DFT results

Q: What does r2SCAN+SOC give for Al1 Ga1 Sb2 (P-4m2) (remark: The undoped crystal's own electrons and holes change the coefficient by 10 μV/K or more up to 10¹⁸ per cm³ at 600 K and up to 10¹⁹ at 900 K, and the second set's often at heavier doping and lower temperature too. Those values hang on the gap, and on giving electrons and holes the same relaxation time. r2SCAN usually makes a gap too narrow. HSE06 gives these bands a gap of 0.86 eV)?
A: The Seebeck coefficient S (undoped, DOS scattering, 300 K) is -774 μV K⁻¹, the Seebeck coefficient S (undoped, DOS scattering, 600 K) is -418 μV K⁻¹ and the Seebeck coefficient S (undoped, DOS scattering, 900 K) is -284 μV K⁻¹.

Q: What does HSE06+SOC give for 2H-MoSeS?
A: The Seebeck coefficient S (undoped, DOS scattering, 900 K) is 583 μV K⁻¹.

Task: estimate the r2SCAN+SOC result for Ca1 Sc2 Te4 (P2/m) (remark: The undoped crystal's own electrons and holes change the coefficient by 10 μV/K or more up to 10¹⁸ per cm³ at 300 K, up to 10¹⁹ at 600 K and up to 10²⁰ at 900 K, and the second set's often at heavier doping and lower temperature too. Those values hang on the gap, and on giving electrons and holes the same relaxation time. r2SCAN usually makes a gap too narrow. HSE06 gives these bands a gap of 0.54 eV).
Answer: Seebeck coefficient S (undoped, DOS scattering, 300 K) 294 μV K⁻¹, Seebeck coefficient S (undoped, DOS scattering, 600 K) 166 μV K⁻¹ and Seebeck coefficient S (undoped, DOS scattering, 900 K) 117 μV K⁻¹

Task: estimate the r2SCAN+SOC result for Ge1 Mg1 P2 (P-4m2) (remark: The undoped crystal's own electrons and holes change the coefficient by 10 μV/K or more up to 10¹⁸ per cm³ at 600 K and up to 10¹⁹ at 900 K, and the second set's often at heavier doping and lower temperature too. Those values, of which some even have their sign reversed, hang on the gap, and on giving electrons and holes the same relaxation time. r2SCAN usually makes a gap too narrow. HSE06 gives these bands a gap of 1.01 eV).
Answer: Seebeck coefficient S (undoped, DOS scattering, 300 K) -939 μV K⁻¹, Seebeck coefficient S (undoped, DOS scattering, 600 K) -474 μV K⁻¹ and Seebeck coefficient S (undoped, DOS scattering, 900 K) -318 μV K⁻¹

Task: estimate the r2SCAN+SOC result for B1 Ca1 N3 Sr2 (P4/mmm).
Answer: Seebeck coefficient S (undoped, DOS scattering, 900 K) -670 μV K⁻¹

Q: What does r2SCAN+SOC give for B1 YN (remark: The undoped crystal's own electrons and holes change the coefficient by 10 μV/K or more up to 10¹⁸ per cm³ at 600 K and up to 10¹⁹ at 900 K, and the second set's often at heavier doping and lower temperature too. Those values, of which some even have their sign reversed, hang on the gap, and on giving electrons and holes the same relaxation time. r2SCAN usually makes a gap too narrow. HSE06 gives these bands a gap of 1.07 eV)?
A: The Seebeck coefficient S (undoped, DOS scattering, 300 K) is -716 μV K⁻¹, the Seebeck coefficient S (undoped, DOS scattering, 600 K) is -415 μV K⁻¹ and the Seebeck coefficient S (undoped, DOS scattering, 900 K) is -306 μV K⁻¹.

Q: What does r2SCAN+SOC give for As4 Ca5 (Cmce) (remark: The undoped crystal's own electrons and holes change the coefficient by 10 μV/K or more up to 10¹⁹ per cm³ at 600 K and up to 10²⁰ at 900 K, and the second set's often at heavier doping and lower temperature too. Those values, of which some even have their sign reversed, hang on the gap, and on giving electrons and holes the same relaxation time. r2SCAN usually makes a gap too narrow. HSE06 gives these bands a gap of 0.80 eV)?
A: The Seebeck coefficient S (undoped, DOS scattering, 300 K) is 727 μV K⁻¹, the Seebeck coefficient S (undoped, DOS scattering, 600 K) is 339 μV K⁻¹ and the Seebeck coefficient S (undoped, DOS scattering, 900 K) is 190 μV K⁻¹.

Q: What does r2SCAN+SOC give for Ca3 N1 P1 (Pm-3m)?
A: The Seebeck coefficient S (undoped, DOS scattering, 600 K) is -222 μV K⁻¹ and the Seebeck coefficient S (undoped, DOS scattering, 900 K) is -188 μV K⁻¹.

Task: estimate the r2SCAN+SOC result for Ca5Al2Sb6 (Pbam) (remark: The undoped crystal's own electrons and holes change the coefficient by 10 μV/K or more up to 10¹⁹ per cm³ at 600 K and up to 10²⁰ at 900 K, and the second set's often at heavier doping and lower temperature too. Those values hang on the gap, and on giving electrons and holes the same relaxation time. r2SCAN usually makes a gap too narrow. HSE06 gives these bands a gap of 0.55 eV).
Answer: Seebeck coefficient S (undoped, DOS scattering, 300 K) -159 μV K⁻¹, Seebeck coefficient S (undoped, DOS scattering, 600 K) -49 μV K⁻¹ and Seebeck coefficient S (undoped, DOS scattering, 900 K) 22 μV K⁻¹

Q: What does r2SCAN+SOC give for Au1 Ba1 Sb1 Sr1 (F-43m) (remark: The undoped crystal's own electrons and holes change the coefficient by 10 μV/K or more up to 10¹⁹ per cm³ at 900 K, and the second set's often at heavier doping and lower temperature too. Those values hang on the gap, and on giving electrons and holes the same relaxation time. r2SCAN usually makes a gap too narrow. HSE06 gives these bands a gap of 0.85 eV)?
A: The Seebeck coefficient S (undoped, DOS scattering, 600 K) is -251 μV K⁻¹ and the Seebeck coefficient S (undoped, DOS scattering, 900 K) is -119 μV K⁻¹.

Q: What does r2SCAN+SOC give for Ag5 Ba2 La1 Se6 (C2/m)?
A: The Seebeck coefficient S (undoped, DOS scattering, 900 K) is -481 μV K⁻¹.

Q: What does HSE06+SOC give for Cu1 Pb1 Y1 (P6₃mc)?
A: The Seebeck coefficient S (undoped, DOS scattering, 300 K) is 2 μV K⁻¹, the Seebeck coefficient S (undoped, DOS scattering, 600 K) is 9 μV K⁻¹ and the Seebeck coefficient S (undoped, DOS scattering, 900 K) is 14 μV K⁻¹.